Calculated properties

Calculations on neutral Ta$_{i}$ in trigonal VTaCSi (space group P$\bar{3}$m1) (relative to the pure elements, supercell of 32 atoms) with LDA (remark: doubtful: it includes the strain energy of another functional's geometry) yield an E$_{form}$ of 2.05 eV.
With MACE-MPA-0 (machine-learned potential), we obtain for neutral Ru$_{Ti}$ in tetragonal TiWRu$_{3}$Co$_{3}$ (space group P$\bar{4}$m2) (relative to the pure elements, supercell of 32 atoms) an E$_{form}$ of 2.10 eV.
Calculations on neutral Ga$_{Au}$ in tetragonal SrAu$_{2}$ZnGa (space group I$\bar{4}$m2) (relative to the pure elements, supercell of 25 atoms) with PBEsol yield an E$_{form}$ of 0.22 eV.
Calculations on a neutral H interstitial in MgHfRhGa (space group F-43m) (32-atom cell, from the pure elements) with vdW-DF2 (remark: doubtful: it includes the strain energy of another functional's geometry) yield an E$_{form}$ of 0.49 eV.
Calculations on neutral V$_{Pd}$ in orthorhombic La$_{2}$PdCu$_{3}$ (space group Fmmm) (relative to the pure elements, supercell of 36 atoms) with r2SCAN yield an E$_{form}$ of 1.94 eV.
Calculations on a neutral As vacancy in Al4P3As (space group Amm2) (32-atom cell, from the pure elements) with HSE06 (remark: doubtful: it includes the strain energy of another functional's geometry) yield an E$_{form}$ of 4.51 eV.
With r2SCAN, we obtain for a neutral B vacancy in LaOs2B2 (space group Fddd) (30-atom cell, from the pure elements) an E$_{form}$ of 3.45 eV.
With LDA, we obtain for neutral F$_{i}$ in tetragonal ordered Sr$_{0.75}$Ca$_{0.25}$F$_{2}$ (space group I4/mmm) (relative to the pure elements, supercell of 48 atoms) (remark: doubtful: it includes the strain energy of another functional's geometry) an E$_{form}$ of 0.29 eV.
Calculations on neutral Al$_{i}$ in monoclinic InGa$_{5}$AlSb$_{7}$ (space group Cm) (relative to the pure elements, supercell of 28 atoms) with r2SCAN+D4 (remark: doubtful) yield an E$_{form}$ of 2.46 eV.
With PBEsol, we obtain for neutral C$_{i}$ in tetragonal Ba$_{9}$SrCa$_{2}$ (space group P4/mmm) (relative to the pure elements, supercell of 24 atoms) an E$_{form}$ of 1.86 eV.
With r2SCAN+D3(BJ), we obtain for neutral V$_{B}$ in nordenskiöldine (CaB$_{2}$SnO$_{6}$) (relative to the pure elements, supercell of 40 atoms) (remark: doubtful: it includes the strain energy of another functional's geometry) an E$_{form}$ of 11.06 eV.
Calculations on neutral Sr$_{Li}$ in tetragonal Li$_{2}$SrSnSe$_{4}$ (space group I$\bar{4}$2m) (relative to the pure elements, supercell of 32 atoms) with HSE06 (remark: doubtful: it includes the strain energy of another functional's geometry) yield an E$_{form}$ of 0.34 eV.
Calculations on a neutral Ga-on-Y antisite in Y2IrNi3Ga4 (space group P-4m2) (30-atom cell, from the pure elements) with HSE06 (remark: doubtful: it includes the strain energy of another functional's geometry) yield an E$_{form}$ of 2.87 eV.
Calculations on a neutral Ge vacancy (site 2 of 3) in SnGe3SeTe3 (space group Pm) (32-atom cell, from the pure elements) with HSE06 (remark: doubtful: it includes the strain energy of another functional's geometry) yield an E$_{form}$ of 0.37 eV.
Calculations on neutral V$_{In}$ (12-fold site) in orthorhombic Sr$_{2}$IrAuIn$_{4}$ (space group Amm2) (relative to the pure elements, supercell of 32 atoms) with SevenNet-0 (machine-learned potential) yield an E$_{form}$ of 1.07 eV.
With r2SCAN+D3(BJ), we obtain for a neutral Se interstitial in HfTiSe3Te (space group P21/m) (24-atom cell, from the pure elements) an E$_{form}$ of 1.38 eV.
With HSE06, we obtain for neutral V$_{Sr}$ in orthorhombic SrAl$_{2}$S$_{4}$ (space group Cccm) (relative to the pure elements, supercell of 28 atoms) (remark: doubtful: it includes the strain energy of another functional's geometry) an E$_{form}$ of 8.42 eV.
Calculations on neutral S$_{Se}$ (site 1 of 7) in triclinic ordered In$_{0.5}$Ga$_{0.5}$S$_{0.125}$Se$_{0.875}$ (space group P1) (relative to the pure elements, supercell of 32 atoms) with HSE06+D3(BJ) (remark: doubtful: it includes the strain energy of another functional's geometry) yield an E$_{form}$ of -0.10 eV.
With rSCAN, we obtain for neutral V$_{W}$ (next to 2 S and 4 Se) in monoclinic WSSe (space group Pm) (relative to the pure elements, supercell of 24 atoms) (remark: doubtful: it includes the strain energy of another functional's geometry) an E$_{form}$ of 5.07 eV.
Calculations on neutral V$_{Zr}$ (site 3 of 3) in monoclinic Zr$_{5}$C$_{4}$N (space group C2/m) (relative to the pure elements, supercell of 30 atoms) with r2SCAN+D3(BJ) yield an E$_{form}$ of 9.37 eV.
Calculations on neutral V$_{O}$ (site 2 of 5) in monoclinic TaTi$_{5}$O$_{12}$ (space group C2/m) (relative to the pure elements, supercell of 36 atoms) with MACE-MPA-0 (machine-learned potential) yield an E$_{form}$ of 5.56 eV.
Calculations on a neutral Rh-on-Pd antisite in RhPdCu6 (space group P4/mmm) (32-atom cell, from the pure elements) with r2SCAN+SOC (remark: doubtful: it includes the strain energy of another functional's geometry) yield an E$_{form}$ of 0.58 eV.
Calculations on neutral H$_{i}$ in trigonal MgCd$_{2}$SeTe$_{2}$ (space group P3m1) (relative to the pure elements, supercell of 36 atoms) with HSE06 (remark: doubtful: it includes the strain energy of another functional's geometry) yield an E$_{form}$ of 1.89 eV.
Calculations on neutral Cu$_{i}$ in rock-salt PbS (Pb-rich case, periodic cell with 32 atoms) with r2SCAN yield an E$_{form}$ of 1.48 eV.